- SrTiNbIr2 (I-4m2, no. 119): r2SCAN meta-GGA average volume of strontium atoms by Bader partitioning 17.9 Å^3, average volume of titanium atoms by Bader partitioning 11.2 Å^3, average volume of niobium atoms by Bader partitioning 16.0 Å^3, average volume of iridium atoms by Bader partitioning 29.3 Å^3
- La6SnSe3S2 (C2/m, no. 12): r²SCAN+rVV10 average volume of lanthanum atoms by Bader partitioning 23.6 Å^3, average volume of tin atoms by Bader partitioning 39.9 Å^3, average volume of selenium atoms by Bader partitioning 33.5 Å^3, average volume of sulfur atoms by Bader partitioning 29.6 Å^3
- RbCaPuCl6 (P-31c, no. 163): r²SCAN+U average volume of rubidium atoms by Bader partitioning 30.0 Å^3, average volume of calcium atoms by Bader partitioning 13.2 Å^3, average volume of plutonium atoms by Bader partitioning 20.6 Å^3, average volume of chlorine atoms by Bader partitioning 37.1 Å^3
- CaRu2C2 (Fddd, no. 70): r2SCAN meta-GGA average volume of calcium atoms by Bader partitioning 12.8 Å^3, average volume of ruthenium atoms by Bader partitioning 15.8 Å^3, average volume of carbon atoms by Bader partitioning 11.4 Å^3